RPBE//r2SCAN+rVV10 predicts that the reaction C2H5* → C2H4 + H* at a full inhibitor layer of iodoethane (bound by EtI → C2H5* + I*; 1.7 per nm²) on clean TiN(100) (supercell area of 1.78 nm²) (remark: r2SCAN+rVV10 missed its lab check on layers' densities and losses) has an activation barrier of 1.31 eV, a reaction energy (to the adsorbed products) of 1.02 eV, a reaction energy (to the separated products) of 1.01 eV and a desorption energy of the gaseous product of -0.01 eV.

ωB97M-V//r2SCAN+rVV10 predicts that the reaction C2H5S* + H2O → EtSH + OH* at a full inhibitor layer of ethanethiol (bound by EtSH + OH* → C2H5S* + H2O; 3.3 per nm²) on amorphous HfO<sub>2</sub> with 6.7×10¹⁴ OH/cm² (supercell area of 1.19 nm²) (remark: r2SCAN+rVV10 missed its lab check on layers' densities and losses; one patch of a glass that a learned potential made; the reference surface relaxed to a lower form; the saddle may be that of another motion) has an activation barrier (from the adsorbed state) of 0.81 eV and a transition-state energy (relative to the separated reactants) of 0.08 eV.